Compound & Space group & Case & Theory & Remark & ²⁷Al isotropic hyperfine coupling constant [MHz] & b(²⁷Al) = (A∥ − A_iso)/2 [MHz] \\
\hline
α-Al2O3 & R-3c & interstitial H, charge 0, spin 1/2, about S6 symmetry, nucleus: Al with 6 O at 1.85 to 1.97 Å, 3.66 Å from the atom with the most spin, mean of 6 alike & DD-PBE0 on HSE06 geometries & this charge is never the stable one; the isotropic part lacks core polarization & 4.37 & 0.65 \\